Computed values

one-shot HSE06 on r²SCAN+rVV10 orbitals and geometries predicts that a freestanding 6-cation-layer (2̄01) slab cleaved from bulk C2/m β-Ga₂O₃ (indexed on a 12.2 × 3.0 × 5.8 Å cell, 2×1 cell, with 1 × (O replaced by 2 F) on each face per 45 Å² cell) (remark: not checked against measurements) has a surface energy per unit area (mean of both faces, relative to the crystal and free HF and H2O at 0 K) of 0.31 J/m2, an energy relative to the bulk β (C2/m) phase and free HF and H2O at 0 K of 71.8 meV per cation, a reaction energy relative to the bare film per O replaced by 2 F, consuming HF and releasing H₂O (negative if favorable) of -1.786 eV and a ΔIP vs. bare film (bulk VBM reference, mean of both surfaces) of 1.24 eV.
PBEsol on r²SCAN+rVV10 geometries gives a free-standing α-Al₂O₃(011̄2) slab (corundum, R3̄c) with 8 cation layers (indexed in a 4.8 × 4.8 × 13.0 Å basis, double-sided HCl adsorption, 1 per side per 24 Å² cell) (remark: not checked against measurements) a surface energy per unit area (mean of both faces, relative to the crystal and free HCl at 0 K) of 0.63 J/m2, an E − E(bulk R3̄c corundum + free HCl) at 0 K of 119.3 meV per cation and an adsorption energy per HCl relative to the bare film (negative if favorable) of -1.828 eV.
LDA on r²SCAN+rVV10 geometries predicts that a freestanding (111)-oriented monoclinic ZrO₂ (P21/c) thin film with a thickness of 5 cation layers (clean film held at -1.5% biaxial lattice strain) (remark: not checked against measurements) has a surface energy per unit area (mean of both faces, relative to the equally strained crystal) of 1.47 J/m2, a ΔE vs. unstrained bulk m-phase (P21/c) of 438.6 meV per cation, a bulk energy change from the unstrained monoclinic (P21/c) phase to the parent crystal at the slab's strain of -1.8 meV per cation and a magnitude of the vacuum potential step across the slab of 0.00 eV.
r²SCAN on r²SCAN+rVV10 geometries gives a free-standing (100) film of 6 cation layers cut from monoclinic (P21/c) Hf0.5Zr0.5O2 (Hf and Zr in alternate planes, 1×2 cell, bare) (remark: not checked against measurements) a surface energy per unit area (mean of both faces) of 1.83 J/m2, an E − E(bulk monoclinic P21/c) of 523.9 meV per cation and a magnitude of the vacuum potential step across the slab of 0.00 eV.
PBEsol on r²SCAN+rVV10 geometries gives a freestanding (010)-oriented monoclinic HfO₂ (P21/c) thin film with a thickness of 6 cation layers (clean film held at +1.5% biaxial lattice strain) (remark: not checked against measurements) a surface energy per unit area (mean of both faces, relative to the equally strained crystal) of 1.55 J/m2, a ΔE vs. unstrained bulk m-phase (P21/c) of 448.6 meV per cation, a bulk energy change from the unstrained monoclinic (P21/c) phase to the parent crystal at the slab's strain of 10.9 meV per cation and a magnitude of the vacuum potential step across the slab of 0.00 eV.
RPBE//rev-vdW-DF2 gives a (011) slab of Rh₂Si (Pnma, no. 62) (outer planes as cut: Si2/Rh2/Rh2/Rh2 at depths of 0.0/0.1/1.1/1.4 Å, axes: 5.5 × 3.9 × 7.4 Å) (remark: not checked against measurements) a surface energy per unit area of 1.97 J/m2.
RPBE on rescaled PBEsol geometries predicts that a (113) slab of nickel disilicide (NiSi₂) (CaF₂ structure, non-reconstructed, cut off-axis from (111), complete Si–Ni–Si sandwich atop each terrace, step-edge termination with the next-to-lowest PBEsol energy midway between the Si-rich and Ni-rich limits, fewest neighbors on Si (5), 1 more Si per edge repeat than bulk and terraces account for) (remark: not checked against measurements) has a surface energy per unit area (chemical potentials midway between the pure elements' limits) of 1.40 J/m2.
HSE06 on r²SCAN+rVV10 geometries predicts that a free-standing (100) film of 6 cation layers cut from rutile (P42/mnm) TiO2 (at -2% biaxial strain, bare) (remark: not checked against measurements) has a surface energy per unit area (mean of both faces, relative to the equally strained crystal) of 0.80 J/m2 and a magnitude of the vacuum potential step across the slab of 0.02 eV.
LDA on rescaled PBEsol geometries predicts that the (3 2 1̄) facet of molybdenum (Mo) (Im3̄m, no. 229) (vicinal to (110), no surface reconstruction) (remark: not checked against measurements) has a surface energy per unit area of 3.46 J/m2.
RPBE on rescaled PBEsol geometries predicts that a (501) slab of ruthenium aluminide (RuAl) (Pm3̄m, no. 221) (unreconstructed, vicinal to Al-ended (100), lowest-energy edge termination in PBEsol at midway chemical potentials, whose least coordinated atom is Al with 6 neighbours, with 0.5 more Al atoms per period than the crystal and its terraces would have) (remark: not checked against measurements) has a surface energy per unit area (chemical potentials midway between the pure elements' limits) of 1.42 J/m2.
optB88-vdW//rev-vdW-DF2 predicts that the (111) surface of RuSi (Pm-3m) (outer planes as cut: Ru/Si/Ru/Si at depths of 0.0/0.8/1.7/2.5 Å) (remark: not checked against measurements) has a surface energy per unit area (at mid-range chemical potentials) of 2.12 J/m2.
r²SCAN+rVV10 on rescaled PBEsol geometries gives the (2 1 3̄) facet of molybdenum disilicide (MoSi₂) (C11b structure, unreconstructed, vicinal to (110)) (remark: not checked against measurements) a surface energy per unit area of 2.82 J/m2.